NiCs2As2 in P2_1/c, No. 14 by DFT (r2SCAN) => D_calc 3.92 g/cm3, energy relative to the most stable decomposition products 210 meV/atom, energy of cohesion 2.69 eV/atom, density of states at the Fermi energy 0.49 per eV per atom
Ti2SrBaN4 in P4mm, No. 99 by DFT (r2SCAN) => incompressibility 118 GPa, modulus of rigidity (G) 52 GPa, modulus of elasticity 137 GPa
orthorhombic perovskite SnSrO3 in Pnma, No. 62 by an optimally tuned hybrid (PBE-based, with a spin-orbit correction) => offset of the lowest direct gap above the band gap, calculated with the optimally tuned hybrid 0.04 eV
OsNiTa2 in Fm-3m, No. 225 by DFT (r2SCAN) => atomic volume 15.2 Å³ per atom
In2RhEu in Cmcm, No. 63 by DFT (r2SCAN) => E_f -0.66 eV/atom
Si2O3I2 in Cm, No. 8 by DFT (PBE) => atomic volume 31.0 Å³ per atom
LaTeF in P6_3/mmc, No. 194 by hybrid DFT (HSE06) => computed direct band gap 1.63 eV, D_calc 6.54 g/cm3, energy relative to the most stable decomposition products 13 meV/atom
Y3C2 in P-3m1 by DFT (r2SCAN) => modulus of rigidity (G) 29 GPa, modulus of elasticity 75 GPa
Lu4Pr2O9 in C2/m, No. 12 by DFT (PBE) (remark: 4f moments left out) => net magnetic moment μ 0.00 Bohr magnetons per atom
NbI2Cl in P-1, No. 2 by r2SCAN+D4 => atomic volume 30.7 Å³ per atom
Fe2PbO4 in Ama2, No. 40 by r2SCAN+U => E_f -1.56 eV/atom
Mn2VSe3 in R3m by DFT (r2SCAN) => D_calc 5.64 g/cm3, energy relative to the most stable decomposition products 39 meV/atom, energy of cohesion 4.06 eV/atom
KVCl3 in P-1 by r2SCAN+U => max. atomic moment 2.45 Bohr magnetons, μ_0M_s 0.00 T, energy by which FM order is favored over the best competing order -98 meV per magnetic atom
cubic perovskite RbZnF3 in Pm-3m by DFT (PBE) => E_f -2.52 eV/atom
FeSbO4 in Cmmm, No. 65 by r2SCAN+U => net magnetic moment μ 0.00 Bohr magnetons per atom
Au4NdSb12 in Im-3, No. 204 by DFT (r2SCAN) (remark: 4f moments left out) => net magnetic moment μ 0.00 Bohr magnetons per atom
NiCl2O8 in R-3, No. 148 by spin-polarised G0W0@HSE06 => energy of the lowest unoccupied d state relative to the CBM (G0W0 on HSE06) 0.00 eV
ScLi3Cl6 in C2/m, No. 12 by DFT (PBE) => E_f -1.97 eV/atom
Pb9Cs4 in I4mm, No. 107 by DFT (r2SCAN) => E_f -0.31 eV/atom
Tl3Na in Pm-3m, No. 221 by DFT (r2SCAN) => E_f -0.09 eV/atom
η-Ni3Ti in P6_3/mmc, No. 194 by DFT (r2SCAN) => modulus of rigidity (G) 107 GPa, modulus of elasticity 276 GPa
Mn2Tb2O7 pyrochlore by r2SCAN+U (remark: 4f moments left out) => max. atomic moment 2.72 Bohr magnetons, μ_0M_s 0.57 T, energy by which FM order is favored over the best competing order 7 meV per magnetic atom
AgTe in Cmcm, No. 63 by DFT (r2SCAN) => E_f 0.03 eV/atom
V2NaO5 in Pmmn, No. 59 by DFT (r2SCAN) => D_calc 3.50 g/cm3, energy of cohesion 5.64 eV/atom; vs measured: V2NaO5 (α', Pmn21): density = 3.42 g/cm³ (directly measured density)